At the HSE06 level, a neutral interstitial nitrogen atom (N_i) in LaPdTl intermetallic (P31m, #157) (27-atom simulation cell) shows a density of electronic states g(E) within roughly 0.4 eV on either side of the Fermi level of 0.539 states/eV per atom.